Simulation summary

ωB97X-D3(BJ) predicts that gaseous Pt(PF3)4 (name: tetrakis(trifluorophosphine)platinum) has a distance from the platinum centre to a ligand phosphorus atom of 2.228 Å, a smallest P–Pt–P bond angle of 109 ° and a max. bond angle P-Pt-P of 110 °.

ωB97X-D3(BJ) gives gaseous Pt(PF3)4⁺ (doublet, cation of: tetrakis(trifluorophosphine)platinum) a distance from the platinum centre to a ligand phosphorus atom of 2.278 Å, a smallest P–Pt–P bond angle of 95 ° and a max. bond angle P-Pt-P of 143 °.

PBE0-D3(BJ) gives gaseous Pt(PF3)2 a d(Pt-P), centre to ligand of 2.187 Å, an IAO net atomic charge on the central platinum atom of -0.40 e and a QTAIM charge on the central Pt of -0.32 e.

ωB97X-D3(BJ) predicts that gaseous Pt(PF3)2⁺ (doublet, cation of: bis(trifluorophosphine)platinum) has a distance from the platinum centre to a ligand phosphorus atom of 2.292 Å and an angle subtended at Pt by two P atoms of 180 °.